* gaseous ZnCp, name: (cyclopentadienyl)zinc: binary-encounter-Bethe (BEB) theory on Hartree-Fock orbitals with an ωB97M-V threshold (remark: this method missed its lab check) total electron-impact ionization cross section at the peak 13.7 Å²
* combined attack of H3PO4(aq) and H3O⁺(aq) that cleaves the Si–N bond in silicon nitride modeled as the cluster Si(NHSiH3)(OH)2-NHSiH3, extra explicit H2O: 3, etchant: 1 mol/L, preassociated, mechanism: associative: PBE0-D3(BJ)/SMD//B3LYP-D4 (remark: this method missed its lab check; ωB97M-V's Si-N barriers are far below those from measured etch rates) largest free energy barrier at 25 °C measured from the reactants or any preceding on- or off-pathway minimum 30.8 kJ mol⁻¹, log₁₀(k_TST/s⁻¹) per bond (25 °C, [preassociated etchant] = 1 M) 7.4
* diamond cubic Si (space group Fd-3m), Bi on Si's site next to Pt on Si's site, in its lowest form at each charge: DFT-HSE06 (remark: the spin is unsure) lowest principal elastic dipole moment at charge +1 and E_F = E_v (positive sign: defect expands the lattice) 2.7 eV, second-largest principal value of the elastic dipole tensor P_ij at q = +1 with the Fermi level at the valence band edge (positive sign for expansion) 2.7 eV, highest elastic dipole principal value for the defect with charge +1, Fermi level at the top of the valence band (expansion positive) 19.8 eV
* tungsten carbide WC (space group P-6m2, no. 187), F interstitial migration, via kick-out of C by F, at the rate-limiting saddle point for 3D diffusion, F coordinated by 4 W and 3 C, host C off-lattice: DFT-r2SCAN lower local-mode energy ħω_⊥ of fluorine transverse to the path (frozen host) 62 meV, upper local-mode energy ħω_⊥ of fluorine transverse to the path (frozen host) 93 meV
* W (space group Pm-3n, no. 223), solute Li atoms: optB86b-vdW on r2SCAN geometries (remark: the same calculation in r2SCAN missed its lab check) equilibrium activation enthalpy of interstitial diffusion, with its most stable site as the zero of energy 3.50 eV
* V_O + NH complex near the a-HfO2/a-SiO2 interface, 1.2 Å into the a-HfO2 from interface 1: HISS (remark: one site in one model; a metastable level in HSE06; the passivant doesn't stay bonded at the defect; the defect moves or rebonds away from this site; includes a wider rearrangement of the stack; an unsure charge correction; the same calculation in HSE06 missed its lab check) thermodynamic charge-state transition energy (+4/+3) measured from the valence band top of amorphous HfO2 2.45 eV
* NbAl3 (space group I4/mmm), Hf migration by the vacancy mechanism, on Al's site, paired with a vacancy of Al: PBEsol on r2SCAN geometries (remark: the same calculation in r2SCAN missed its lab check; an upper bound) Q at fixed vacancy concentration 1.06 eV
* amorphous In-Ga-Zn oxide (In:Ga:Zn = 4:1:1), O atom (bonded to 3 In and 1 Zn; 3.57 Å from the defect) at an O vacancy holding one H (charge +1; as H on metal; the missing O was bonded to 2 In and 1 Ga; nearest metals Ga at 1.7 Å, In at 2.4 Å, In at 2.6 Å, In at 3.3 Å and In at 3.6 Å): HSE06 on r2SCAN geometries (remark: such values missed their lab check; a learned potential made the glass) ¹⁷O quadrupole coupling constant (C_Q) -0.76 MHz
* bixbyite In2O3 (space group Ia-3), interstitial N, charge +2, spin 1/2, about C1 symmetry, nucleus: In with 5 O at 2.09 to 2.23 Å and 1 N at 2.29 Å, 2.29 Å from the atom with the most spin: DFT-HSE06 indium-115 quadrupole coupling constant eQV_zz/h 130 MHz, asymmetry parameter of the electric-field-gradient (EFG) tensor 0.41, Voronoi atomic spin population ρ 0.005 electrons, s-orbital spin population in the atom's PAW sphere 0.001 electrons, N_d↑ − N_d↓ in the atom's PAW sphere 0.002 electrons
* Ta(110) clean surface, reaction MoF6 → MoF5* + F* (dissociative adsorption), surface supercell of 1.23 nm²: RPBE//r2SCAN+rVV10 (remark: not checked against measurements; other bonds change too; the path was followed in a higher electronic state) product energy referenced to the separated reactants -2.43 eV
* interstitial fluorine near the interface between amorphous HfO2 and the underlying amorphous InGa3Zn2O8, on the a-InGa3Zn2O8 side, 5.4 Å from interface 1, bonds: 1 Ga at charge +1, 2 Zn at charge -1: DFT-r2SCAN (remark: one site in one model; includes a wider rearrangement of the stack; involves a charge at which the stack's own anions bond to each other; the defect moves or rebonds away from this site; the same calculation in HSE06 missed its lab check) Hubbard U of the defect level, U_eff, with q = 0 as the middle charge state -1.41 eV
* Si3N4 on the polar faces of Al0.25Ga0.75N, Ga atom (bonded to 4 N at 1.91 to 1.94 Å; 1.9 Å from the defect's centre; 1.5 Å into the Al0.25Ga0.75N from the interface at the N face (000-1) of Al0.25Ga0.75N) at an N dangling bond (backed by three Ga) (charge 0; spin moment 1 μB; 1.0 Å into the Al0.25Ga0.75N from the interface at the N face (000-1) of Al0.25Ga0.75N) in a stack: HSE06 ΔSCF (remark: atoms' shifts narrowly missed their lab check; one small model of the interface; the mean of any spin-split line) ΔE_B(Ga 2p) relative to the same atom in the defect-free system -0.11 eV
* reaction Rh(CH2CHCHCH2)(Cp)* + O* → Rh(CH2CHCHCH)(Cp)* + OH* on Rh(111) precovered with 10.2 O per nm², A = 1.57 nm²: optB88-vdW//rev-vdW-DF2 (remark: the same calculation in rev-vdW-DF2 missed its lab check on clean surfaces' barriers; an adsorbate's ring lies on the surface, and has nearly left its metal; only an estimate, as no saddle converged) transition-state energy relative to the separately adsorbed reactants 1.43 eV
* the reaction Ni(CH2CHCH2)(Cp)* → Ni(CH2CHCH)(Cp)* + H* on Ni-terminated δ-Ni2Si(100) (axes b < a < c) precovered with 4.8 I per nm², 1.05 nm² cell: r2SCAN+rVV10//rev-vdW-DF2 (remark: the same calculation in rev-vdW-DF2 missed its lab check on clean surfaces' barriers; the barrier may be too high, as the path starts above the reactants' lowest state; the layer rearranges into a higher form than its reference, and a lower one may exist; it binds differently on the clean surface) difference in gas-referenced transition-state energy between the covered and clean surfaces (covered − clean) 3.37 eV
* (0001)-oriented β-Si3N4 with surface concentrations of 6.0 × 10¹⁴ OH/cm² and 6.0 × 10¹⁴ NH/cm², O atom (bonded to N and Si of the surface; accepting an H bond from O) of adsorbed atomic O, coverage 0.67 × 10¹⁴ cm⁻²: HSE06 ΔSCF on r2SCAN+rVV10 geometries (remark: its lab check passed, but had no case like this; the surface is metastable, as it has a lower form; a bond of the surface opens; less sure, as electrons probably drifted into a level that the hole pulls down) BE(O 1s) relative to E_vac of the surface prior to adsorption (single-line experimental calibration) 538.61 eV
* gaseous SeCl(NHMe), name: chloro(methylamido)selenium: G0W0@ωB97X-D3(BJ)//ωB97X-D3(BJ) E_B of occupied level 7 (numbered from the HOMO, degenerate levels grouped) 15.3 eV, E_B of occupied level 8 (numbered from the HOMO, degenerate levels grouped) 15.7 eV, E_B of occupied level 9 (numbered from the HOMO, degenerate levels grouped) 17.0 eV
* wurtzite AlN (space group P63mc, no. 186), (Ge_{Al} + Y_{Al}) complex, charge 0, spin 1/2, about C1 symmetry, nucleus: Al with 4 N at 1.87 to 1.89 Å, 3.17 Å from the atom with the most spin: PBEsol on HSE06 geometries (remark: this charge is never the stable one; the isotropic part lacks core polarization) ²⁷Al Fermi contact coupling A_iso 32.0 MHz, b(²⁷Al) = (A_∥ − A_iso)/2 2.07 MHz
* monoclinic HfO2 (space group P21/c), Tc on Hf's site, charge -1, spin 1, about C1 symmetry, nucleus: O with 3 Hf at 2.12 to 2.23 Å and 1 Tc at 2.23 Å, 2.23 Å from the atom with the most spin: r2SCAN on HSE06 geometries ¹⁷O nuclear quadrupole coupling e²Qq/h -1.47 MHz, Voronoi atomic spin population ρ 0.028 electrons
* monoclinic ZrO2, Ni_{Zr} center, charge 0, spin 1, about C1 symmetry, nucleus: O with 3 Zr at 2.05 to 2.20 Å, 4.08 Å from the atom with the most spin: PBEsol on HSE06 geometries (remark: a lower, rearranged state exists; not a gapped ground state in this method; the sign means little, as η is near 1) ¹⁷O nuclear quadrupole coupling e²Qq/h 0.96 MHz
* substitutional Pd at the Nb site 3.3 Å below the Si-terminated NbSi2(10-12) surface: RPBE on rescaled rev-vdW-DF2 geometries (remark: the same calculation in rev-vdW-DF2 missed its lab check on pure metals) formation energy of substitutional Pd on the Nb site (referenced to the elemental solids) 1.35 eV, segregation energy E_seg with respect to the same type of site at a depth of 4.1 Å (negative if this site is favoured) -0.37 eV
* amorphous InGaZnO_x (In/Ga/Zn molar ratio 2/3/1), O atom (of a hydroxyl; neighbours In at 2.20 Å (which has 6 O), In at 2.24 Å (5 O), In at 2.26 Å (5 O); H at 0.980 Å; 0.98 Å from the defect) at interstitial H (charge +1; as a hydroxyl; nearest metals Zn at 2.5 Å, Ga at 2.6 Å, In at 2.6 Å, In at 2.7 Å and In at 2.7 Å): r2SCAN with a full core hole (remark: such values missed their lab check; a learned potential made the glass) shift in the O K-edge absorption threshold with respect to the same atom without the defect 2.24 eV, change in oxygen K-edge X-ray absorption centroid energy from that of the same atom without the defect 0.95 eV
* Zr_Zn substitutional defect at the 180° DW on (21-30) in wz-ZnO, kinked IDB*, kink spacing 2½ cells, migrating by kink motion, charge state +2, one defect per 89 Å² of wall: LDA on r2SCAN+rVV10 geometries (remark: not checked against measurements; uncorrected for its images' field, which can attract the wall) defect-to-DW binding energy (positive means attraction) 0.282 eV, absolute energy difference between the two domains 0.000 eV
* dissociation of adsorbed Ni(CH2CHCH2)2 into adsorbed Ni(CH2CHCH2)(CH2CHCH) and H on N(CH3)2-precovered Ni/Si-terminated NiSi(111) (2.6 N(CH3)2/nm²), A = 1.16 nm²: harmonic transition-state theory on rev-vdW-DF2 (remark: this method missed its lab check on clean surfaces' barriers; the layer rearranges into a higher form than its reference, and a lower one may exist; any barrier to entering the layer is left out; may be too fast, as any rise to the separated fragments isn't counted) decadic logarithm of the reactive sticking coefficient at 300 °C in the absence of blocking by the layer 0.0
* H interstitial in amorphous In-Sn-Zn-O (In:Sn:Zn = 3:1:2), 145-atom supercell, sample 6: HISS + transition-state theory with r2SCAN prefactors (remark: a learned potential made the glass; the activation energy is too high, to judge by measurements on In-Ga-Zn oxides) defect diffusivity at 100 °C in charge state +1, as log10(D in cm²/s) -17.2, defect diffusivity at 200 °C in charge state +1, as log10(D in cm²/s) -13.7, defect diffusivity at 300 °C in charge state +1, as log10(D in cm²/s) -11.5, defect diffusivity at 400 °C in charge state +1, as log10(D in cm²/s) -9.9